hexagonal TaN (space group P-62m), V_N–P complex, P adjacent to 5 Ta and 2 N, including the cost of creating the vacancy, PH3 as P source with H2 as by-product, elemental reservoir for the removed N
functional: PBEsol on rescaled r2SCAN geometries
remark: not checked against measurements
dissolution energy neglecting zero-point vibrations: 4.34 eV
solution energy including r2SCAN zero-point energy: 4.20 eV

surface reaction MoCl5_ads → MoCl4_ads + Cl_ads on Mo(321) with 10.8 × 10¹⁴ cm⁻² of preadsorbed NH, simulation cell of 1.11 nm² in the surface plane
functional: harmonic transition-state theory on r2SCAN+rVV10//rev-vdW-DF2
remark: the same calculation in rev-vdW-DF2 missed its lab check on clean surfaces' barriers; the layer rearranges into a higher form than its reference, and a lower one may exist; the saddle has no imaginary mode on a rigid slab; may be too fast, as any rise to the separated fragments isn't counted
log10 of the forward rate constant in s⁻¹ at 200 °C: 10.7
log10 of the forward rate constant in s⁻¹ at 300 °C: 11.0
log10 of the forward rate constant in s⁻¹ at 400 °C: 11.3

ordered Hf0.5Zr0.5O2 (space group Pc), Ga atom occupying a Hf lattice site complexed with a W atom occupying a Hf lattice site (Ga_Hf–W_Hf), polar orthorhombic phase, Hf and Zr in alternate (001) planes, charge 0, spin 1/2, about C1 symmetry, nucleus: O with 1 Ga at 2.07 Å, 2 Zr at 2.17 to 2.32 Å and 1 W at 2.21 Å, 2.21 Å from the atom with the most spin
functional: hybrid DFT (HSE06)
principal component of A(¹⁷O) with the smallest absolute value: 1.77 MHz
intermediate-magnitude principal value of the ¹⁷O hyperfine tensor: 3.33 MHz
largest-magnitude principal value of the ¹⁷O hyperfine tensor: -9.59 MHz
A_iso^core(¹⁷O): 2.09 MHz

W cluster of 6 atoms on the Si(111) surface, each top Si site bearing a single CH3, putative global minimum, unreacted with the surface
functional: r2SCAN+rVV10
remark: this method missed its lab check; the intact adatom is only metastable; rests on an intact structure that is metastable against reacting with the surface
energy released per atom when isolated adatoms aggregate into the cluster (positive if exothermic): 4.18 eV
adatom detachment energy (one atom, final state an isolated adatom): 5.86 eV

cubic ordered Mg0.25Zn0.75Se (space group P-43m), Sb atom occupying a Mg lattice site (Sb_Mg), ordered alloy
functional: r2SCAN with HSE06 band edges
remark: the host's gap may be too narrow
(+1/+2) level relative to the valence band maximum: 0.56 eV
(+1/+2) level's depth below the conduction band minimum: 2.07 eV
(0/+1) level relative to the valence band maximum: 2.07 eV
(0/+1) level's depth below the conduction band minimum: 0.57 eV
(-1/0) level relative to the valence band maximum: 2.51 eV
(-1/0) level's depth below the conduction band minimum: 0.13 eV

gas-phase reaction Rh(Me-amd)(CO)2 + Si2H6 → Rh(Me-amd)(SiH3)2(CO)2, Me-amd: N,N'-dimethylacetamidinate
functional: transition-state theory with Eckart tunneling on ωB97M-V//ωB97X-D3(BJ)
remark: this method missed its lab check on rates; may be far slower at low pressure
log10(k_∞/cm³ molecule⁻¹ s⁻¹) at 100 °C: -21.3
log10(k_∞/cm³ molecule⁻¹ s⁻¹) at 200 °C: -20.0
log10(k_∞/cm³ molecule⁻¹ s⁻¹) at 300 °C: -19.1
log10(k_∞/cm³ molecule⁻¹ s⁻¹) at 400 °C: -18.4

bilayer of WSiGeN4 (N-Ge-N-W-N-Si-N from the bottom) on MoSi2N4 in AbBcBbA CaAbAaC stacking, anion positions in capital letters, lowest plane first, strained to remove the lattice mismatch
functional: optB86b-vdW
remark: not checked against measurements
valence band edge referenced to the upper vacuum level: -4.982 eV
conduction band minimum relative to the top vacuum level: -3.448 eV

Si2Cl6* → SiCl2SiCl3* + Cl* step on Si-terminated t-MoSi2(112) at a C6H6 precoverage of 1.8 nm⁻², simulation cell of 1.65 nm² in the surface plane
functional: RPBE//rev-vdW-DF2
remark: the reactant is unbound in this method, so this means little
forward barrier E_a,fwd, referenced to the adsorbed reactant: 0.79 eV

InAl3As4 (space group P-43m), interstitial Pt, an ordered alloy
functional: DD-RSH-CAM
remark: a lower state may be missing; a charge may not be stable; this method missed its lab check
lowest charge state that is stable: -1 e

OH-terminated α-cristobalite SiO2(101) bearing 4.9 single Si–OH groups per square nanometer, Cl atom (in C2H3Cl2HfO2; bonded to Hf; one of 2 alike) of the adsorbed product of the step O-HfCl3* + AcOH → O-HfCl2(OAc)* + HCl (earlier: HfCl4 binds at O-H and loses Cl as HCl), 0.61 nm⁻² coverage
functional: r2SCAN ΔSCF on r2SCAN+rVV10 geometries
remark: not checked against measurements; the product may have lower forms
ΔBE(Cl 2p3/2) vs. Cl bonded to Hf in HfCl4(g): -1.38 eV
ΔBE_initial(Cl 2p3/2) vs. Cl bonded to Hf in HfCl4(g): -0.82 eV
final-state contribution to the Cl 2p3/2 core-level shift relative to Cl bonded to Hf in gas-phase HfCl4: -0.56 eV

initially bare α-Al2O3(1-102), after replacing 8.2 O per nm² by S, reaction O(surface) + H2S(g) → S(surface) + H2O(g), lateral cell area of 1.22 nm²
functional: (RPA+rSE)@PBEsol//r2SCAN+rVV10
remark: not checked against measurements; a rebuilt layer, which a real surface needn't reach
coverage-averaged reaction energy, 0 → this coverage: 0.94 eV

a-In–Ga–Zn–O with cation ratio In:Ga:Zn = 2:3:1, O atom (bonded to 1 In and 2 Ga; 3.58 Å from the defect) at an O vacancy holding one H (charge -1; as H on metal; the missing O was bonded to 1 In and 2 Ga; nearest metals In at 1.8 Å, Ga at 1.8 Å, Ga at 2.4 Å, Zn at 2.8 Å and In at 2.9 Å)
functional: LAK on r2SCAN geometries
remark: such values missed their lab check; a learned potential made the glass; metals trap two of the electrons, and in HSE06 such forms are almost never as stable as charge +1
C_Q (e²qQ/h) of ¹⁷O: 4.34 MHz